At the vdW-DF-cx level, PaPo2Te3 (space group Cmcm) shows a ΔHf of -0.41 eV/atom.
According to BSE on r²SCAN, SbNOF6 (space group I213) has an O K-edge XLD of 0.00 Mb and a BSE core-exciton binding energy of the first O K-edge peak of 8.4 eV.
At the DFT-r2SCAN level, a (10-13) slab of ordered Ta0.5Nb0.5B2 (space group P6/mmm) shows a surface energy per unit area of 2.15 J/m2.
At the HSEsol level, BaHfP2 (space group I-42d) shows an εs of 16.6.
At the DFT-r2SCAN level, a (110) slab of scandium nickel borocarbide (space group P4/mmm) (spin-restricted) shows a vacuum work function of 3.80 eV.
According to DFT-HSE06, PtSiS (space group Pbca) has a lattice contribution to the a-axis thermal conductivity at room temperature (HSE06 + BTE) of 38.83 W/m·K, a HSE06 phonon thermal conductivity in the b direction at room temperature from Boltzmann transport theory of 44.19 W/m·K, a BTE-predicted c-direction phonon thermal conductivity κph at room temperature in HSE06 of 21.10 W/m·K, a phonon mean free path at 50% cumulative lattice thermal conductivity at room temperature (BTE, HSE06) of 222.2 nm, a Tr(κL)/3 of the isotope-pure crystal at room temperature from the phonon Boltzmann equation with HSE06 of 35.59 W/m·K and a four-phonon scattering fraction for heat-carrying phonons at room temperature (BTE, HSE06) of 3.1 %.
According to G0W0 from r²SCAN, BaTeF6 (space group R-3) (gap: G0W0) has a calculated G0W0 direct quasiparticle gap of 6.65 eV.
According to r²SCAN+rVV10, ThTc3C (space group Pm-3m) has a bulk elastic modulus of 223 GPa.
At the DFT-PBEsol level, W4Mo2O15F3 (space group P-3m1) shows a calculated bandgap of 0.00 eV.
According to DFT-r2SCAN, Dy3BiO3 (space group P-1) (temperature: 300) has a κph ∥ c (300 K, BTE, r2SCAN) of 3.31 W/m·K.
According to DFT-r2SCAN, manganese silicon nitride (space group Pca21) has a ΔHf of -1.04 eV/atom.
According to DFT-r2SCAN, ScHfTe3 (space group R-3) has a ΔHf of -1.18 eV/atom.
According to Boltzmann equation in r²SCAN, Ag2AuSn5P6 (space group Cm) has a Wigner coherence term as a fraction of the total lattice thermal conductivity at room temperature (r2SCAN, Boltzmann transport) of 43.81 %, a highest-to-lowest directional ratio of lattice thermal conductivity κl at room temperature obtained by solving the BTE with r2SCAN force constants of 1.22, a r2SCAN BTE phonon thermal conductivity κph in the direction of poorest heat conduction at room temperature of 0.49 W/m·K, an average relative linewidth ⟨Γ/ω⟩ at room temperature from the r2SCAN phonon Boltzmann equation of 6.08 % and an average lattice thermal conductivity at room temperature from the Boltzmann transport equation with r2SCAN of 0.54 W/m·K.
According to DFT-HSE06, AgZnAuSiTe4 (space group I-4) has a ΔHf of -0.26 eV/atom.
At the DFT-HSE06 level, Be10Si3O16 (space group P-4) shows a calculated direct band gap of 8.46 eV.
At the r²SCANh, of the electrons alone, at long wavelengths level, orthorhombic CaTiO3 (space group Pnma) shows an optical birefringence of 0.010 and a refractive index n of 2.286. Experiment gives CaTiO3 (Pnma) a size of the birefringence of 0.017 (perovskite, at 589 nm) and a refractive index of 2.35 (at 589 nm).